compound; space group; system; functional; remark; result
AuV2; P-1; -; PBEsol; -; D(E) averaged from about 0.4 eV below to about 0.4 eV above EF 1.019 states/eV per atom
SnTaSe4; P2/m; -; r2SCAN+D3(BJ); -; D(E) averaged from about 0.4 eV below to about 0.4 eV above EF 0.330 states/eV per atom
V10InGa; C2/m; +2% biaxial strain in the (100) plane; optB88-vdW; -; "D(E) averaged from about 0.4 eV below to about 0.4 eV above EF 1.103 states/eV per atom; ΔE vs. the undeformed cell 9.749 meV atom⁻¹; mean in-plane normal stress in the tension-positive convention 4.751 GPa"
PbIr; Cmcm; -; HSE06; -; D(E) averaged from about 0.4 eV below to about 0.4 eV above EF 0.344 states/eV per atom
Zn2MgSbAs; C2/m; -; LDA; -; D(E) averaged from about 0.4 eV below to about 0.4 eV above EF 0.153 states/eV per atom
WTa5; P-1; -; r2SCAN; -; "D(E) averaged from about 0.4 eV below to about 0.4 eV above EF 1.078 states/eV per atom; ω_max(Γ) of the simulation cell 175.9 1/cm"
ReTi2V9; Cmmm; -; r2SCAN; -; "D(E) averaged from about 0.4 eV below to about 0.4 eV above EF 1.400 states/eV per atom; Hill shear modulus 35.95 GPa; Young's modulus (Voigt–Reuss–Hill average) 101.4 GPa; ω_max(Γ) of the simulation cell 278.1 1/cm; enthalpy of mixing ΔH_mix from the P4/mmm end members V3Re and V3Ti -1.693 meV atom⁻¹; Poisson's ratio (Voigt–Reuss–Hill average) 0.410"
NiAs-type cobalt monosulfide; -; -; HSE03; -; "D(E) averaged from about 0.4 eV below to about 0.4 eV above EF 0.367 states/eV per atom; ω_max(Γ) of the simulation cell 397.4 1/cm"
NbMg2O3; Immm; using the Mg2VO3 cell parameters; optB88-vdW; -; D(E) averaged from about 0.4 eV below to about 0.4 eV above EF 0.337 states/eV per atom
Mo2CaO5; P21/m; +3% (100) biaxial strain; r2SCAN+SOC; -; D(E) averaged from about 0.4 eV below to about 0.4 eV above EF 0.441 states/eV per atom
Ag3CuNb6; Amm2; -; PBEsol; doubtful: it relaxed to a cell whose proportions differ from the given one's by over 8%; "D(E) averaged from about 0.4 eV below to about 0.4 eV above EF 0.627 states/eV per atom; Hill shear modulus 65.32 GPa; Young's modulus (Voigt–Reuss–Hill average) 173.3 GPa; ω_max(Γ) of the simulation cell 248.7 1/cm; enthalpy of mixing ΔH_mix from the I4/mmm end members Nb3Cu2 and Nb3Ag2 14.78 meV atom⁻¹; Poisson's ratio (Voigt–Reuss–Hill average) 0.327"
WNbSi; Pnma; -; rVV10; -; D(E) averaged from about 0.4 eV below to about 0.4 eV above EF 0.617 states/eV per atom
Ti6NbAlC4; P-6m2; -; SOGGA; -; D(E) averaged from about 0.4 eV below to about 0.4 eV above EF 0.458 states/eV per atom
Mo2W8NbTa; Cm; -; rSCAN; -; D(E) averaged from about 0.4 eV below to about 0.4 eV above EF 0.410 states/eV per atom
Ni10PdMn; C2/m; -; r2SCAN; -; "D(E) averaged from about 0.4 eV below to about 0.4 eV above EF 0.941 states/eV per atom; degree of spin polarisation around EF -69.26 %; maximum local spin moment 3.709 μB"
NiCo5Pt2Ge4; Fmm2; -; PBEsol; -; "D(E) averaged from about 0.4 eV below to about 0.4 eV above EF 0.998 states/eV per atom; degree of spin polarisation around EF -56.70 %; maximum local spin moment 1.092 μB"
Cu8PtNi; P4/m; -; PBEsol; -; "D(E) averaged from about 0.4 eV below to about 0.4 eV above EF 0.469 states/eV per atom; Hill shear modulus 61.35 GPa; Young's modulus (Voigt–Reuss–Hill average) 165.8 GPa; ω_max(Γ) of the simulation cell 255.4 1/cm; enthalpy of mixing ΔH_mix from the I4/m end members PtCu4 and NiCu4 4.066 meV atom⁻¹; Poisson's ratio (Voigt–Reuss–Hill average) 0.351"
Ni2InSn; P-6m2; -; PBEsol; -; "D(E) averaged from about 0.4 eV below to about 0.4 eV above EF 0.510 states/eV per atom; ω_max(Γ) of the simulation cell 243.0 1/cm"
Cu3AsS4; Pmn21; +1% biaxial strain in the (100) plane, other dimensions held; BEEF-vdW; -; D(E) averaged from about 0.4 eV below to about 0.4 eV above EF 0.184 states/eV per atom
GaAlZn4La6; I4/mmm; -; AM05; -; D(E) averaged from about 0.4 eV below to about 0.4 eV above EF 0.873 states/eV per atom
312 MAX phase Ti3C2Ge; -; +1.6% (0001) biaxial strain; optB88-vdW; -; D(E) averaged from about 0.4 eV below to about 0.4 eV above EF 0.344 states/eV per atom
Zr4Ti4Si3Ge; I4mm; -; LDA; -; D(E) averaged from about 0.4 eV below to about 0.4 eV above EF 0.845 states/eV per atom
Pb2GeSi; I212121; -; PBEsol; -; D(E) averaged from about 0.4 eV below to about 0.4 eV above EF 0.228 states/eV per atom
GaBaSi; P4/nmm; -; MS0; -; D(E) averaged from about 0.4 eV below to about 0.4 eV above EF 0.381 states/eV per atom
TiHfSe4; Pmn21; using the HfTiS4 cell parameters; TPSS; -; D(E) averaged from about 0.4 eV below to about 0.4 eV above EF 0.281 states/eV per atom
PbTi3; Cmcm; -; r2SCAN+SOC; -; D(E) averaged from about 0.4 eV below to about 0.4 eV above EF 1.125 states/eV per atom
Cu2Ti; Cmcm; -; r2SCAN+rVV10; -; D(E) averaged from about 0.4 eV below to about 0.4 eV above EF 0.534 states/eV per atom
InIrO4; P21/c; -; PBEsol+SOC; -; D(E) averaged from about 0.4 eV below to about 0.4 eV above EF 0.473 states/eV per atom
Ga4Ni3CoGe4; I-42m; -; HSE06; -; "D(E) averaged from about 0.4 eV below to about 0.4 eV above EF 0.307 states/eV per atom; enthalpy of mixing ΔH_mix from the P4/nmm end members CoGaGe and NiGaGe 38.54 meV atom⁻¹"
Cu5Ni; C2/m; -; PBEsol+SOC; -; D(E) averaged from about 0.4 eV below to about 0.4 eV above EF 0.455 states/eV per atom
AgY2O2; Fmmm; -; HSE06; -; D(E) averaged from about 0.4 eV below to about 0.4 eV above EF 0.158 states/eV per atom
Pt2SnMoSe8; P2/m; -; optB88-vdW; -; D(E) averaged from about 0.4 eV below to about 0.4 eV above EF 0.427 states/eV per atom